Within HSE06 hybrid DFT, the (001) Ti5NbAl6 surface (space group Immm) (slab thickness = 17.8 Å) is found to have a work function φ of 4.05 eV. Within vdW-DF, the (101) Ti5WCo4 surface (space group P4/mmm) (slab thickness = 11.8 Å) is found to have a work function φ of 3.49 eV. Within TM, the (100) surface of beta-ZrSi (space group Cmcm) (9.3 Å film) is found to have a work function φ of 4.02 eV. the (110) ZrPd2Ag surface (space group P4/mmm) (slab thickness = 9.7 Å) was studied in DFT (PBEsol), where its work function φ equals 4.39 eV.